Simulation summary

monoclinic Sr₂MnOsO₆ (C2/c) | DFT (r2SCAN) | density 7.09 g/cm³ | energy above competing phases -7 meV/atom | cohesive energy 5.52 eV/atom
orthorhombic LaYOs₄B₄ (F222) | DFT (r2SCAN) | calculated band gap 0.00 eV
SrMgSbF (P4/nmm) | DFT (r2SCAN) | formation energy -2.15 eV per atom
NaBa2GdTe4 (I4/mmm) | r2SCAN+rVV10 | density 5.23 g/cm³ | energy above competing phases 95 meV/atom | cohesive energy 4.22 eV/atom
tetragonal Cu₃Al (I4/mmm), (112) surface | DFT (r2SCAN) | surface energy 1.49 J/m²
triclinic MgS₂O₇ (magnesium pyrosulfate) (P1) | hybrid DFT (HSE06) | volume 13.4 Å³ per atom
tetragonal CuGa₂PN₄ (I-4) | DFT (r2SCAN) | volume 10.4 Å³ per atom
trigonal Li₂MnO₃ (P31m) | r2SCAN+U | density 3.63 g/cm³; vs lab value: Li2MnO3 (monoclinic, C2/m): density 3.9 g/cm³